Simulation summary

compound; space group; case; method; remark; result
densified amorphous SiO2; -; reaction Si-O + NH3 → Si-NH2 + H-O of one molecule with one Si-O bond, at one 1.64 Å bond picked for a low transition state, with the attacked Si bonded to 4 O, and the leaving O to 2 Si at an angle of 122° to the bond; r2SCAN+rVV10; "barely checked against measurements; the glass is a bond-switching model; probably about 0.2 eV too low, to judge by coupled cluster on molecules"; "ΔE‡ (relative to the separated gas molecule and glass) 0.52 eV; reaction barrier measured from the molecule's most stable state beside the bond 0.92 eV"
reaction Co(tmeda)Cl2* + BH2* → Co(tmeda)Cl* + BH2Cl* on Co(0001); -; tmeda: tetramethylethylenediamine; harmonic transition-state theory on r2SCAN+rVV10//rev-vdW-DF2; "the same calculation in rev-vdW-DF2 missed its lab check on barriers; a pose with a barely broken bond is lower; its magnetic state may differ from rev-vdW-DF2's; the barrier may be far too high, as the path may not begin at the reactant's lowest pose; the path's real top is probably higher; only an estimate, as no saddle converged; further bonds break past the saddle"; common logarithm of the rate constant of the back reaction in s⁻¹ per site, at 300 °C and unit coverages 1.2
β-phase Si3N4 (0001) surface with areal densities of 6.0 OH/nm² and 6.0 NH/nm²; -; band of the N-H stretch of hydrogen-bonded NH bonded to two Si (one mode per cell) at the reacting site after the step O-H* + Hf(NMe2)4 → O-Hf(NMe2)3* + HNMe2, simulation cell of 1.5 nm²; rev-vdW-DF2; the product may have lower forms; mean internuclear distance r of the bonds taking part in the stretch 1.023 Å
magnesium oxide (MgO); -; magnesium vacancy (VMg), N↑ − N↓ equivalent to 1 μB at q = -1 and 0 μB at q = -2; HSE; such values missed their lab check; "effective vibrational quantum ħΩ at charge -1 along the generalized coordinate Q between charge states -1 and -2 50 meV; ΔE_rel at q = -2, initial geometry q = -1 1.37 eV; dimensionless Huang–Rhys coupling constant S for the defect relaxing in charge state -2 from its charge -1 geometry 20; effective vibrational quantum ħΩ at charge -2 along the generalized coordinate Q between charge states -1 and -2 64 meV; luminescence band width at 0 K for capture of an electron by the defect with charge -1 0.75 eV"
an N vacancy with added H near the interface of HfO2 on GaN(0001); -; 1.5 Å into the GaN from interface 1, the Ga face, (0001), of GaN against HfO2; HSE; "one site in one model; includes a wider rearrangement of the stack; its depth differs with its charge; not checked against measurements"; "detachment energy of hydrogen as a free atom, with the charge state staying at 0 2.74 eV; detachment energy of hydrogen as a free atom, with the charge state staying at -1 1.96 eV; detachment energy of hydrogen as a free atom, with the charge state staying at -2 2.60 eV"
outward transport of sulfur atoms at the PtSi (011) facet terminated by silicon; -; b < a < c setting, S coverage 1.3 nm⁻², lowest-energy site ≤ 2.37 Å deep → lowest-energy surface site; rev-vdW-DF2 + harmonic transition-state theory; "not checked against measurements; a host atom moved far off its site; metastable, as a structure with a displaced host atom lies lower; the saddle leads to a state with a displaced host atom"; "log₁₀ rate constant (s⁻¹) at 200 °C 12.5; log₁₀ rate constant (s⁻¹) at 300 °C 12.6; log₁₀ rate constant (s⁻¹) at 400 °C 12.6"
monoclinic ZrO2; P21/c; Sr on Zr's site, net spin 0 μB at charge 0 and 1 μB at charge -1, in a metastable form at charge -1; r²SCAN; "one charge is never the lowest (negative U); one vibration describes it poorly; such values missed their lab check"; "effective vibrational quantum ħΩ at charge 0 along the generalized coordinate Q between charge states 0 and -1 69 meV; effective vibrational quantum ħΩ at charge -1 along the generalized coordinate Q between charge states 0 and -1 38 meV"
gas-phase proton-transfer reaction SiHCl3 + CH3SH → SiHCl2SCH3 + HCl; -; -; ωB97X-D3(BJ); -; "d(Si-Cl) for the reacting bond of reactant 1 2.03 Å; Mayer bond order of the reacting Si-Cl bond in the first reactant 1.22; Si Hirshfeld charge (first reactant) 0.35 e; length of the reacting H–S bond in the second reactant 1.34 Å; Mayer bond order of the reacting H-S bond in the second reactant 0.98"